Computed values

Crystal  System  Theory  Remark  Result
an N vacancy with added H and F near the interface of Si3N4 on the polar faces of GaN  1.2 Å into the amorphous Si3N4 from interface 1, the Ga face, (0001), of GaN against Si3N4  r²SCAN  one site in one model; one charge is only metastable; the same calculation in HSE06 missed its lab check  transition level above valence band of GaN (+1/0) 3.84 eV
nitrogen vacancy near the interface of (0001)-oriented GaN with Al₂O₃  6.2 Å into the GaN from interface 2, the N face, (000-1), of GaN against Al2O3  HISS  one site in one model; a metastable level in HSE06; the same calculation in HSE06 missed its lab check  transition level above valence band of GaN (+3/+2) 0.81 eV; transition level above valence band of GaN (+2/+1) 0.76 eV
N dangling bond backed by three Ga, with the N replaced by Se, near the Al₂SiO₅/GaN(0001) interface  1.2 Å into the GaN from interface 2, the N face, (000-1), of GaN against Al2SiO5  TASK  one site in one model; a metastable level in HSE06; includes a wider rearrangement of the stack; the carrier is trapped on other atoms nearby; the same calculation in HSE06 missed its lab check  transition level above valence band of GaN (+1/0) 0.22 eV
interstitial H atom near the interface of HfO₂ with GaN(0001)  1.3 Å into the amorphous HfO2 from interface 1, the Ga face, (0001), of GaN against HfO2, bonded to 1 O at charge +1, bonded to 2 Hf at charge -1  r²SCAN  one site in one model; one charge is only metastable; the H stays a proton, with its electrons on the stack's own atoms; the same calculation in HSE06 missed its lab check  transition level above valence band of GaN (+1/0) 3.58 eV
nitrogen vacancy near the interface of (11̄00)-oriented GaN with SiO₂  6.2 Å into the GaN from interface 1, at a site bonded to 4 Ga  HISS  one site in one model; the same calculation in HSE06 missed its lab check  transition level above valence band of GaN (+3/+1) 0.80 eV; transition level above valence band of GaN (+1/0) 3.43 eV; transition level above valence band of GaN (0/-1) 3.57 eV